First-principles data

tetragonal BaPt2Zn9 [I4_1/amd] by DFT-r2SCAN → mean Bader atomic volume of barium 24.5 Å³, mean Bader atomic volume of platinum 22.3 Å³, mean Bader atomic volume of zinc 14.7 Å³
monoclinic Cs2Sn3Cl8 [C2/m] by r2SCAN+rVV10 → mean Bader atomic volume of cesium 39.5 Å³, mean Bader atomic volume of tin 22.4 Å³, mean Bader atomic volume of chlorine 34.3 Å³
monoclinic Sr8Mg3FeMo4O24 [C2/m] by r2SCAN+U → mean Bader atomic volume of strontium 15.8 Å³, mean Bader atomic volume of magnesium 4.5 Å³, mean Bader atomic volume of iron 8.5 Å³, mean Bader atomic volume of molybdenum 8.2 Å³, mean Bader atomic volume of oxygen 13.1 Å³
Tl3La3ZrS8 [R-3m] by r2SCAN+rVV10 → mean Bader atomic volume of thallium 31.5 Å³, mean Bader atomic volume of lanthanum 21.4 Å³, mean Bader atomic volume of zirconium 12.9 Å³, mean Bader atomic volume of sulfur 31.6 Å³
monoclinic Cs11Tl6Cl29 [C2/m] by r2SCAN+rVV10 → mean Bader atomic volume of cesium 37.2 Å³, mean Bader atomic volume of thallium 17.8 Å³, mean Bader atomic volume of chlorine 31.7 Å³
tetragonal Ba2Ag3In5 [P-4m2] by DFT-r2SCAN → mean Bader atomic volume of barium 29.1 Å³, mean Bader atomic volume of silver 25.6 Å³, mean Bader atomic volume of indium 28.8 Å³
tetragonal Ba2UPuO6 [I4/m] by r2SCAN+U → mean Bader atomic volume of barium 24.5 Å³, mean Bader atomic volume of uranium 15.1 Å³, mean Bader atomic volume of plutonium 17.7 Å³, mean Bader atomic volume of oxygen 15.0 Å³
rhombohedral AgCrSe2 [R-3m] by DFT-r2SCAN → mean Bader atomic volume of silver 27.4 Å³, mean Bader atomic volume of chromium 10.6 Å³, mean Bader atomic volume of selenium 26.6 Å³
cubic perovskite BaOsO3 by DFT-r2SCAN → mean Bader atomic volume of barium 20.4 Å³, mean Bader atomic volume of osmium 11.5 Å³, mean Bader atomic volume of oxygen 11.2 Å³
monoclinic VWMo [C2/m] by DFT-r2SCAN → mean Bader atomic volume of vanadium 10.6 Å³, mean Bader atomic volume of tungsten 17.9 Å³, mean Bader atomic volume of molybdenum 16.2 Å³
hexagonal Mn4ZnC2P [P-6m2] by DFT-r2SCAN → mean Bader atomic volume of manganese 9.3 Å³, mean Bader atomic volume of zinc 16.2 Å³, mean Bader atomic volume of carbon 9.8 Å³, mean Bader atomic volume of phosphorus 14.9 Å³
tetragonal Zn5Ga2 [I4/mmm] by DFT-r2SCAN → mean Bader atomic volume of zinc 14.5 Å³, mean Bader atomic volume of gallium 17.1 Å³
trigonal Zn2PbAs2 [P-3m1] by DFT-r2SCAN → mean Bader atomic volume of zinc 15.4 Å³, mean Bader atomic volume of lead 25.4 Å³, mean Bader atomic volume of arsenic 27.2 Å³
triclinic Ag5AuSe3 [P-1] by DFT-r2SCAN → mean Bader atomic volume of silver 20.0 Å³, mean Bader atomic volume of gold 23.6 Å³, mean Bader atomic volume of selenium 23.8 Å³
tetragonal Hf3Pt12Au [P4/mmm] by DFT-r2SCAN → mean Bader atomic volume of hafnium 11.3 Å³, mean Bader atomic volume of platinum 17.2 Å³, mean Bader atomic volume of gold 16.3 Å³
orthorhombic K2CuMnCl5 [Cmc2_1] by r2SCAN+U+rVV10 → mean Bader atomic volume of potassium 19.9 Å³, mean Bader atomic volume of copper 15.4 Å³, mean Bader atomic volume of manganese 11.6 Å³, mean Bader atomic volume of chlorine 29.7 Å³
tetragonal Sc2RhAu [P4/mmm] by DFT-r2SCAN → mean Bader atomic volume of scandium 10.6 Å³, mean Bader atomic volume of rhodium 24.9 Å³, mean Bader atomic volume of gold 26.0 Å³
monoclinic RbCN5O3 [P2_1/c] by DFT-r2SCAN → mean Bader atomic volume of rubidium 27.5 Å³, mean Bader atomic volume of carbon 5.4 Å³, mean Bader atomic volume of nitrogen 11.4 Å³, mean Bader atomic volume of oxygen 16.0 Å³
orthorhombic K2SnBi [Pbcm] by r2SCAN+rVV10 → mean Bader atomic volume of potassium 24.0 Å³, mean Bader atomic volume of tin 42.8 Å³, mean Bader atomic volume of bismuth 54.9 Å³
rhombohedral Tl2YGaBr6 [R3] by r2SCAN+rVV10 → mean Bader atomic volume of thallium 35.1 Å³, mean Bader atomic volume of yttrium 14.7 Å³, mean Bader atomic volume of gallium 23.5 Å³, mean Bader atomic volume of bromine 39.4 Å³
C7H5Cl6OSb [P21/m] by r2SCAN+rVV10 → mean Bader atomic volume of antimony 11.9 Å³, mean Bader atomic volume of hydrogen 6.4 Å³, mean Bader atomic volume of carbon 10.7 Å³, mean Bader atomic volume of oxygen 14.7 Å³, mean Bader atomic volume of chlorine 31.0 Å³
M′-type SmTaO4 by DFT-r2SCAN → mean Bader atomic volume of samarium 14.5 Å³, mean Bader atomic volume of tantalum 9.5 Å³, mean Bader atomic volume of oxygen 13.2 Å³
ScRhAuZn [I-4m2] by DFT-r2SCAN → mean Bader atomic volume of scandium 9.8 Å³, mean Bader atomic volume of rhodium 19.3 Å³, mean Bader atomic volume of gold 21.4 Å³, mean Bader atomic volume of zinc 13.0 Å³
orthorhombic SrAg2AuIn [Imm2] by DFT-r2SCAN → mean Bader atomic volume of strontium 20.0 Å³, mean Bader atomic volume of silver 23.8 Å³, mean Bader atomic volume of gold 28.8 Å³, mean Bader atomic volume of indium 23.1 Å³